Within RPBE on r²SCAN geometries, vanadium diffusion by exchange with a vacancy in Ta2N in P-31m (Ta-site substitutional–vacancy pair, vacancy also on the Ta site) (remark: not checked against measurements; activation energies built on it missed their lab check) is found to have a migration barrier within the (001) plane of 3.40 eV, an upper bound on the 3D migration barrier of 3.73 eV and a highest saddle-point energy for solute jumps, relative to the most stable solute–vacancy pair of 2.80 eV. a zero-bias MIM junction of FE HfO2(111) (Pca2_1) with Ru(0001) on both sides (6 cation planes thick, hcp Ru strained to fit the film, abrupt single-domain model, polarization counted from cubic fluorite, with 1/2 F added for each outermost cation at its top interface, polarized away from the top interface, at the interface that the polarization points away from) was studied in r²SCAN+rVV10 (remark: not checked against measurements), where its height of the film's outermost O atom relative to its last cation plane equals 2.02 Å. A Hf atom (bonded to 4 O, and to 2 O of the surface) of intact adsorbed Hf(OiPr)4 on hydroxylated (-111) surface of monoclinic HfO2 with 2.3 terminal and 2.3 bridging OH groups per nm² (coverage 0.57 × 10¹⁴ cm⁻²) was studied in HSE06 ΔSCF on r²SCAN+rVV10 geometries (remark: its lab check passed, but had no case like this; its calibration, in a metal, may not carry over; less sure for a transition metal in a compound), where its E_B(Hf 4f7/2) (adsorbate-free surface E_vac = 0, calibrated to one experimental line) equals 21.10 eV. an O vacancy with added F near the interface of SiO2 on Si0.75Ge0.25(001) strained to Si (0.3 Å from interface 1 on the Si0.75Ge0.25 side) was studied in HSE (remark: one site in one model; a metastable level; this method missed its lab check), where its ε(+1/0) − E_VBM, Si0.75Ge0.25 equals 0.75 eV and its ε(0/-1) − E_VBM, Si0.75Ge0.25 equals 0.61 eV. Within harmonic transition-state theory on r²SCAN+rVV10//rev-vdW-DF2, Ir(acac)2* + O* → Ir(acac)* + CH3C(O)2CHC(CH3)O* on Ir(100) (acac: acetylacetonate) (remark: the same calculation in rev-vdW-DF2 missed its lab check on barriers; the saddle is only one stage's, and another may be higher; the barrier may be too low, as DFT didn't follow the whole path; the barrier may be far too high, as the path may not begin at the reactant's lowest pose; DFT didn't follow the whole path; the saddle is mainly another motion than the bond's breaking) is found to have a base-10 logarithm of the per-site forward rate constant in s⁻¹ at 200 °C and unit coverages of -1.7, a base-10 logarithm of the per-site forward rate constant in s⁻¹ at 300 °C and unit coverages of 0.8, a base-10 logarithm of the per-site forward rate constant in s⁻¹ at 400 °C and unit coverages of 2.5 and a base-10 logarithm of the per-site reverse rate constant in s⁻¹ at 300 °C and unit coverages of 1.8. a metal-ferroelectric-metal stack of (111)-oriented Pca2_1 Hf0.5Zr0.5O2 and Pt(111) electrodes at zero bias (6 cation planes thick, ordered alloy, fcc Pt strained to fit the film, abrupt single-domain model, polarization counted from cubic fluorite, with Al in place of all the outermost cations and 1/2 O removed for each outermost cation at its top interface, polarized away from the top interface, at the interface that the polarization points away from) was studied in r²SCAN+rVV10 (remark: not checked against measurements; an electrode reconstructed; the film reconstructed here), where its interplanar distance from the film's interfacial cation layer to the nearest electrode plane equals 2.70 Å, its buckling Δz of the first electrode plane equals 0.34 Å, its Bader charge summed over the near half of the electrode, per interface area equals -0.01 e/nm², its ⟨q_Bader⟩ of the film's outermost O atoms equals -1.42 e and its height of the film's outermost O atom relative to its last cation plane equals 0.87 Å. Within r²SCAN, (100) cleavage with Li replacing Mo atoms at the fracture plane in Mo in Im-3m (2.52 Li atoms/nm² (1 per 4 primitive surface cells), charge-neutral supercell, cleaved between atomic layers 1.58 Å apart, Li on the relaxed cleavage surface) (remark: r2SCAN probably overstates the clean faces' magnetism) is found to have a Bader charge on Li of 0.86 e, a d_min(Li-Mo) of 2.899 Å and a height h_Li above the highest host surface atom of 0.48 Å. Within PBEsol on HSE06 geometries, substitutional Pd (Pd_{C}) in diamond (C) (charge -1, spin 3/2, about Td symmetry, nucleus: C with 4 C at 1.54 to 1.56 Å, 2.96 Å from the atom with the most spin, mean of 12 alike) is found to have an isotropic ¹³C hyperfine coupling constant of 3.65 MHz, a b(¹³C) (where A∥ = a + 2b) of -0.37 MHz and a N↑ − N↓ in the atom's Voronoi cell of 0.017 electrons.